Calculated properties

formula  symmetry  case  expt.  method  remark  calculated E_g [eV]
Pr3Lu3CrSbTe  P-6  -  -  r2SCAN meta-GGA  4f levels left out  0.00
Be4SiN4  P63mc  -  -  HSE06 hybrid DFT  -  3.45
Tc₂LaKO₆  Pmn2₁  -  -  HSE06 hybrid DFT  -  2.65
Ga₇CuRu₂Fe₂  C2  -  -  r2SCAN meta-GGA  -  0.00
WCuO₃  P2/c  -  -  r2SCAN meta-GGA  -  0.00
La₄SbO₄I  P-1  -  -  DD-r2SCANH with spin-orbit coupling  -  2.36
Cu₂TbAg₆K₅F₃₂  P2  -  -  GW (G0W0@r2SCAN)  4f levels left out  5.63
ZnSrTe₂  P2₁/c  -  -  r2SCAN meta-GGA  -  2.08
RuAu₂O₆  P4₂/nnm  -  -  r2SCAN meta-GGA  -  0.55
NbMn3Os2  R32  no spin  -  r2SCAN meta-GGA  -  0.00
HfCo₂ZnO₆  C2/m  -  -  r2SCAN+U  -  1.32
Rb2MnBrCl6  C2/m  -  -  HSE06 hybrid DFT  -  2.65
BiAcOF₄  P3m1  -  -  HSE06 hybrid DFT  -  6.46
MoMgLa₂O₆  P2₁/c  -  -  r2SCAN meta-GGA  -  0.56
AlMgGeN₃  P2₁  -  -  r2SCAN meta-GGA  -  3.53
Na2SnOsO6  P21/c  -  -  r2SCANh  -  0.74
GeNbO4  Pna21  -  -  r2SCAN meta-GGA  -  2.14
Sn₃Li₈Na₄Te₁₂  C2  -  -  HSEsol  -  1.20
B3 BeSe  -  -  band gap 4.2 eV  HSE06 hybrid DFT  -  3.49
Sc₂Ca₃Si₃O₁₂  Ia-3d  -  -  HSE06 hybrid DFT  -  6.04
Al₃Mn₂₀C₆  C2  -  -  r2SCAN meta-GGA  -  0.00
Ba₃P₂F₄  C222  -  -  r2SCANh  -  1.28
VCaO₂  R-3m  -  -  r2SCAN+U  -  2.55
Sr₅Ca₂Hf₇B₁₄O₄₂  R-3  -  -  PBE0  -  7.83
ZrSeS₂  P2₁/m  -  -  r2SCAN+rVV10  -  0.87
Os₂Zn₂O₇  I4₁22  -  -  HSE06 hybrid DFT  -  1.46
BiBaS₂F  Pmn2₁  -  -  DD-r2SCANH with spin-orbit coupling  -  1.34
Li2Mn2GeO5  Pnma  -  -  HSE06 hybrid DFT  -  2.49
Mo₂Sb₃P₂  C2/m  -  -  r2SCAN+rVV10  -  0.00
Nb₂TaN₅  Cmc2₁  -  -  r2SCANh  -  1.89
GaFeNiZnO₅  P3m1  -  -  r2SCAN+U  -  1.30
MoHfO₅  Pnma  -  -  HSE06+D3  -  4.07